HSE06+D3 gives ZrTi3S8 (P2/m) a volumetric mass density of 3.245 g/cm^3 and an average distance from each atom to its closest neighbor of 2.429 Å.